Calculated properties

When an O atom (neighbours Ga at 1.79 Å (which has 4 O), Zn at 1.87 Å (4 O), In at 2.15 Å (5 O)) in InGaZnO$_{4}$ (amorphous, low density, 5.24 g/cm³) (defect-free quenched configuration #6, spectral broadening 1 eV, measured ZnO peak used as the energy calibration standard) is calculated with LAK with a full core hole on r²SCAN geometries (remark: not checked against measurements; a learned potential made the glass), the O K-edge XANES peak height (absolute cross section, peak 1 of 3) is 1.05 Mb, the absolute height of the 2nd of 3 peaks in the oxygen K-edge absorption spectrum is 0.56 Mb and the O K-edge XANES intensity at the top of peak 3 of 3 (as a cross section) is 0.46 Mb.